Simulation summary

formula; case; functional; remark; result; measured
TiO₂ in the rutile structure with In on 1 of the Ti sites and F on 1 of the O sites in 8 formula units; energetically most favorable arrangement found, stress-free monoclinic cell (Cm), referred to ideal rutile axes with a ≤ b; DFT-PBEsol; not checked against measurements; "a-axis lattice constant 4.648 angstrom; b lattice parameter 4.648 angstrom; c 2.993 angstrom; cell volume per formula unit 32.32 Å^3; largest departure of a unit-cell angle from 90° 1.6 degrees"; -
Ni3Ti-type HfPt₃; -; DFT (r2SCAN); -; "cell parameter a 5.666 angstrom; c 9.260 angstrom"; a = 5.636, c = 9.208 Å (DO24)
yttrium-doped GaN, rocksalt phase, doping level 41.7% of cation sites; no applied stress, one SQS realization with cell contents Ga₂₈Y₂₀N₄₈; DFT-PBEsol; not checked against measurements; a-axis lattice constant 4.595 angstrom; -
wurtzite ZnO with Cd on 25% of the cation sites; stress-free, one quasi-random Zn36Cd12O48 cell; DFT (LDA); not checked against measurements; "a-axis lattice constant 3.278 angstrom; lattice parameter c 5.262 angstrom"; -
wurtzite Al0.75Sc0.25N with La on 8.33% of the cation sites; (0001) film at -3% biaxial strain, one quasi-random Al32Sc12La4N48 cell; DFT (LDA); not checked against measurements; "a-axis lattice constant 3.173 angstrom; lattice parameter c 5.187 angstrom"; -
polar orthorhombic (Pca21) Hf0.5Zr0.5O2 with S on 6.25% of the anion sites; stress-free, one quasi-random Hf16Zr16O60S4 cell; DFT (r2SCAN); not checked against measurements; "a-axis lattice constant 5.339 angstrom; unit-cell parameter b 5.098 angstrom; lattice parameter c 5.127 angstrom"; -
vacancy-compensated Ga-doped Pca2₁ ZrO₂, Ga on 6.25% of cation sites and vacancies on 1.56% of O sites; no applied stress, one SQS realization with cell contents Zr₃₀Ga₂O₆₃; DFT (LDA); not checked against measurements; "a-axis lattice constant 5.197 angstrom; unit-cell parameter b 5.007 angstrom; lattice parameter c 5.029 angstrom"; -
Si-doped CaTiO₃ perovskite (1 Si replacing Ti per 8 f.u.); fully relaxed, P1̄, pseudocubic setting, a ≤ b ≤ c; DFT-PBEsol; not checked against measurements; "a-axis lattice constant 3.772 angstrom; b lattice parameter 3.779 angstrom; c 3.782 angstrom; cell volume per formula unit 53.90 Å^3; mean metal–anion–metal bridging angle between octahedra 155.5 degrees; largest departure of a unit-cell angle from 90° 0.8 degrees"; -